According to LC-ωPBE-D3(BJ)/SMD//B3LYP-D4 with no outer waters, the aqueous conversion of [Zn(C2H2N3)(C2H3N3)(H2O)4]⁺ (octahedral, singlet, ligand bound by 2 ring N, protonated at ring N) to [Zn(C2H2N3)(C2H3N3)(H2O)3]⁺ (trigonal bipyramidal, singlet, ligand bound by 2 ring N, protonated at ring N) (balanced by liquid water; ligand, in any protonation state: 1,2,4-triazole) (remark: not checked against measurements) has a ΔG°(25 °C) of -10.8 kJ/mol. At the r2SCAN-D4/SMD//B3LYP-D4 with no outer waters level, the aqueous conversion of [TaO(H2SiO4)(OH)3(H2O)]²⁻ (distorted octahedral, singlet, ligand bound by 1 O, protonated at O ×2) to [TaO(H3SiO4)(OH)4]²⁻ (octahedral, singlet, ligand bound by 1 O, protonated at O ×3) (balanced by liquid water; ligand, in any protonation state: silicate) (remark: not checked against measurements) shows a ΔG°(25 °C) of -2.3 kJ/mol. According to PBE0-D3(BJ)/SMD//B3LYP-D4 with no outer waters, the aqueous conversion of [Au(C10H13N2O8)(OH)]⁻ (distorted square pyramidal, singlet, ligand bound by 2 amine N and 2 carboxyl O, protonated at carboxyl O) to [Au(C10H13N2O8)(OH)]⁻ (square planar, singlet, ligand bound by 2 amine N and 1 carboxyl O, protonated at carboxyl O) (ligand, in any protonation state: ethylenediaminetetraacetate) (remark: not checked against measurements) has a ΔG°(25 °C) of 5.3 kJ/mol. At the LC-ωPBE-D3(BJ)/SMD//B3LYP-D4 with no outer waters level, the aqueous conversion of [BaBr(H2O)7]⁺ (distorted dodecahedral, singlet) to [BaBr(H2O)6]⁺ (pentagonal bipyramidal, singlet) (liquid water as the balancing species) (remark: not checked against measurements) shows a ΔG°(25 °C) of 4.1 kJ/mol. According to ωB97M-V/SMD//B3LYP-D4 with no outer waters, the aqueous conversion of [Sn(C6H5O2)(H2O)2]⁺ (distorted seesaw, singlet, ligand bound by 1 phenolic O and 1 phenolic OH, protonated at coordinated phenolic O) to [Sn(C6H5O2)(H2O)3]⁺ (seesaw, singlet, ligand bound by 1 phenolic O, protonated at phenolic O) (balanced by liquid water; ligand, in any protonation state: catecholate) (remark: not checked against measurements) has a ΔG°(25 °C) of 19.2 kJ/mol. According to ωB97M-V/SMD//B3LYP-D4 with 12 explicit outer waters and a learned potential's vibrations, the aqueous conversion of [Pb(C6H6O7)(H2O)5] (pentagonal pyramidal, singlet, ligand bound by 1 carboxyl O, protonated at alcohol O and carboxyl O) to [Pb(C6H6O7)(H2O)4] (square pyramidal, singlet, ligand bound by 1 carboxyl O, protonated at alcohol O and carboxyl O) (balanced by liquid water; ligand, in any protonation state: citrate) (remark: not checked against measurements; unsure by about 10 kJ/mol) has a ΔG°(25 °C) of 16.0 kJ/mol. At the ωB97M-V/SMD//B3LYP-D4 with no outer waters level, the aqueous conversion of [Hf(C6H5O)(OH)(H2O)6]²⁺ (dodecahedral, singlet, ligand bound by 1 phenolic O) to [Hf(C6H5O)(OH)(H2O)5]²⁺ (pentagonal bipyramidal, singlet, ligand bound by 1 phenolic O) (balanced by liquid water; ligand, in any protonation state: phenolate) (remark: not checked against measurements) shows a ΔG°(25 °C) of 9.7 kJ/mol. According to ωB97M-V/SMD//B3LYP-D4 with 12 explicit outer waters and a learned potential's vibrations, the aqueous conversion of [Co(C10H13N2O8)(H2O)]⁻ (octahedral, quartet, ligand bound by 2 amine N and 3 carboxyl O, protonated at carboxyl O) to [Co(C10H13N2O8)(H2O)]⁻ (pentagonal bipyramidal, quartet, ligand bound by 2 amine N and 4 carboxyl O, protonated at carboxyl O) (ligand, in any protonation state: ethylenediaminetetraacetate) (remark: not checked against measurements; unsure by about 10 kJ/mol) has a ΔG°(25 °C) of 14.0 kJ/mol. At the r2SCAN-D4/SMD//B3LYP-D4 with no outer waters level, the aqueous conversion of [Ge(C4H4O6)(H2O)] (distorted trigonal pyramidal, singlet, ligand bound by 1 alcohol O and 1 carboxyl O, protonated at alcohol O and carboxyl O) to [Ge(C4H5O6)(OH)(H2O)] (seesaw, singlet, ligand bound by 1 alcohol OH and 1 carboxyl O, protonated at alcohol O, carboxyl O and coordinated alcohol O) (balanced by liquid water; ligand, in any protonation state: L-tartrate) (remark: not checked against measurements) shows a ΔG°(25 °C) of 23.1 kJ/mol. At the LC-ωPBE-D3(BJ)/SMD//B3LYP-D4 with no outer waters level, the aqueous conversion of [Mn(HNO3)(OH)(H2O)4]²⁺ (octahedral, quintet, ligand bound by 1 O, protonated at O) to [Mn(NO3)(H2O)4]²⁺ (octahedral, quintet, ligand bound by 2 O) (balanced by liquid water; ligand, in any protonation state: nitrate) (remark: not checked against measurements) shows a ΔG°(25 °C) of 9.4 kJ/mol. According to ωB97M-V/SMD//B3LYP-D4 with no outer waters, the aqueous conversion of [Bi(NH3)3(H2O)5]³⁺ (distorted dodecahedral, singlet) to [Bi(NH3)3(H2O)2]³⁺ (square pyramidal, singlet) (liquid water as the balancing species) (remark: not checked against measurements) has a ΔG°(25 °C) of -4.0 kJ/mol. According to ωB97M-V/SMD//B3LYP-D4 with no outer waters, the aqueous conversion of [Bi(H2PO4)2(H2O)4]⁺ (distorted pentagonal pyramidal, singlet, ligand bound by 2 phosphoryl O, protonated at phosphoryl O ×4) to [Bi(H2PO4)2(H2O)3]⁺ (square pyramidal, singlet, ligand bound by 2 phosphoryl O, protonated at phosphoryl O ×4) (balanced by liquid water; ligand, in any protonation state: phosphate) (remark: not checked against measurements) has a ΔG°(25 °C) of 7.8 kJ/mol. At the ωB97M-V/SMD//B3LYP-D4 with 12 explicit outer waters and a learned potential's vibrations level, the aqueous conversion of [Sr(C4H4O6)(OH)(H2O)5]⁻ (dodecahedral, singlet, ligand bound by 2 carboxyl O, protonated at alcohol O ×2) to [Sr(C4H4O6)(OH)(H2O)3]⁻ (capped trigonal prismatic, singlet, ligand bound by 2 alcohol OH and 1 carboxyl O, protonated at coordinated alcohol O ×2) (balanced by liquid water; ligand, in any protonation state: L-tartrate) (remark: not checked against measurements; unsure by about 10 kJ/mol) shows a ΔG°(25 °C) of 2.0 kJ/mol. At the LC-ωPBE-D3(BJ)/SMD//B3LYP-D4 with no outer waters level, the aqueous conversion of [V(C4H4O6)(H2O)4]⁺ (octahedral, triplet, ligand bound by 1 alcohol O and 1 carboxyl O, protonated at alcohol O and carboxyl O) to [V(C4H4O6)(H2O)3]⁺ (octahedral, triplet, ligand bound by 1 alcohol OH and 2 carboxyl O, protonated at alcohol O and coordinated alcohol O) (balanced by liquid water; ligand, in any protonation state: L-tartrate) (remark: not checked against measurements) shows a ΔG°(25 °C) of 9.9 kJ/mol. According to PBE0-D3(BJ)/SMD//B3LYP-D4 with no outer waters, the aqueous conversion of [La(H2PO4)2(H2O)7]⁺ (tricapped trigonal prismatic, singlet, ligand bound by 2 phosphoryl O, protonated at phosphoryl O ×4) to [La(H2PO4)2(H2O)5]⁺ (dodecahedral, singlet, ligand bound by 3 phosphoryl O, protonated at phosphoryl O ×4) (balanced by liquid water; ligand, in any protonation state: phosphate) (remark: not checked against measurements) has a ΔG°(25 °C) of -9.8 kJ/mol. At the ωB97M-V/SMD//B3LYP-D4 with no outer waters level, the aqueous conversion of [Ca(H2SiO4)(H2O)6] (capped octahedral, singlet, ligand bound by 1 O, protonated at O ×2) to [Ca(H3SiO4)(OH)(H2O)6] (dodecahedral, singlet, ligand bound by 1 O, protonated at O ×3) (balanced by liquid water; ligand, in any protonation state: silicate) (remark: not checked against measurements) shows a ΔG°(25 °C) of 6.6 kJ/mol.